Computed values

| compound | system | theory | remark | free energy of the product complex with respect to the isolated reactants at 25 °C [kJ mol⁻¹] |
|---|---|---|---|---|
| HF attack on an In(OH)₂(H₂O)-PH₂ cluster representing InP with In–P bond rupture in aqueous medium | 3 added explicit waters, c(etchant) = 1 mol/L, via initial addition of the new group to the metal | DLPNO-CCSD(T)/CBS//B3LYP-D4 plus ωB97M-V/SMD solvation | this method missed its lab check; includes the metal's uptake of water; the metal may hold too few waters | -0.5 |
| In(OH)₂(H₂O)-OZn(OH)(H₂O)₂ cluster (model of an In-, Ga-, Zn- or Sn-based oxide such as IGZO or ITO) undergoing In-O bond cleavage by HF₂⁻ in aqueous solution | 3 added explicit waters, c(etchant) = 1 mol/L, via initial addition of the new group to the metal | ωB97M-V/SMD//B3LYP-D4 | this method missed its lab check; includes the metal's uptake of water; the metal may hold too few waters; forms with a further bridge, which can be much lower, were left out | -30.5 |
| reaction of the HF₂⁻ anion with Sc(OH)F(H₂O)–NHSc(OH)₂(H₂O) (model compound for ScN) that cleaves the Sc–N linkage in water | 3 added explicit waters, c(etchant) = 1 mol/L, via initial addition of the new group to the metal | LC-ωPBE-D3(BJ)/SMD//B3LYP-D4 | this method missed its lab check; includes the metal's uptake of water; the metal may hold too few waters; forms with a further bridge, which can be much lower, were left out | -200.3 |
| the aqueous cleavage of the In-O bond of In(OH)2(H2O)-OGa(OH)2(H2O) (a cluster model of an oxide of In, Ga, Zn or Sn, such as IGZO or ITO) by HF2⁻ | 3 further explicit waters, etchant at 1 mol/L, a path on which the metal first binds the new group | ωB97M-V/SMD//B3LYP-D4 | this method missed its lab check; includes the metal's uptake of water; the metal may hold too few waters; forms with a further bridge, which can be much lower, were left out | -60.0 |
| aqueous Zr-O scission with F⁻ as the etching species (Zr(OH)₃-OZr(OH)₃ cluster for ZrO₂) | 1 additional explicit water molecule(s), 1 M etchant, pathway starting with coordination of the new group to the metal | r2SCAN-D4/SMD//B3LYP-D4 | this method missed its lab check; includes the metal's uptake of water; the metal may hold too few waters; with so few waters the separated reactants lie too high, so the etchant seems too reactive; forms with a further bridge, which can be much lower, were left out | -46.3 |
| H₃PO₄ attack on a MoO₂(OH)-OMoO₂OH cluster representing MoO₃ with Mo–O bond rupture in aqueous medium | 1 M etchant, no further explicit water, pathway beginning with the metal binding the incoming group | r2SCAN-D4/SMD//B3LYP-D4 | this method missed its lab check; includes the metal's uptake of water; the metal may hold too few waters; forms with a further bridge, which can be much lower, were left out | 6.3 |
| the aqueous cleavage of the Si-O bond of SiH2(OSiH3)-OSiH3 (a cluster model of hydrogen silsesquioxane) by H3PO4 | 3 further explicit waters, etchant at 1 mol/L, associative path | PBE0-D3(BJ)/SMD//B3LYP-D4 | this method missed its lab check | 23.6 |
| aqueous Ge-O scission with F⁻ as the etching species (Ge(OGeH₃)₂(OH)-OGeH₃ cluster for GeO₂) | with 3 extra explicit water molecules and 1 M etchant, via an associative route | ωB97M-V/C-PCM//B3LYP-D4 | this method missed its lab check | 8.0 |